Simulation summary

[r2SCAN meta-GGA] AlSc2Si (Pmma): volume = 18 Å³/atom
[r2SCAN meta-GGA] F6HfNa2 (P-62m) (remark: doubtful): electron band mass = 1.70 m0
[GLLB-SC] BeS4Zn3 (P-43m): electron band mass = 0.25 m0
[DFT-LDA] Ga2N2SbTi3 (P3m1): computed band-gap energy = 0.0 eV
[r2SCAN meta-GGA] LiNaS4Ta2 (P-3m1): electron band mass = 0.53 m0
[GGA-PBEsol] CuLiTe (F-43m) (remark: doubtful): average ε_∞ = 9.613, isotropically averaged refractive index n(λ → ∞) = 3.100
[PET-OMat-S (machine-learned potential)] Al6HfOs3Ti2 (Imm2): compression modulus = 170 GPa
[r²SCAN+D3(BJ)-ATM] CdHgSe3Zn (Cc), +2% strain applied along the [010] axis: volume = 27 Å³/atom